{"formula": "AlN", "case": "Sn(Al), charge +1", "xc": "HSE06", "d(Sn–N) for the 3 closest N atoms [Å]": 2.02, "k_stretch(Sn–N) for the 3 nearest N atoms [eV/Å²]": 14.3, "Sn–N distance (4th nearest N atom) [Å]": 2.04, "k_stretch(Sn–N) for the 4th nearest N [eV/Å²]": 12.3}
{"formula": "beta-Si3N4", "sg": "P63/m", "case": "Sn on Si's site, neutral", "xc": "HSE06", "remark": "its small supercell probably lowers the symmetry", "d(Sn–N) for the 3 closest N atoms [Å]": 1.96, "k_stretch(Sn–N) for the 3 nearest N atoms [eV/Å²]": 18.4, "Sn–N distance (4th nearest N atom) [Å]": 1.98, "k_stretch(Sn–N) for the 4th nearest N [eV/Å²]": 17.0}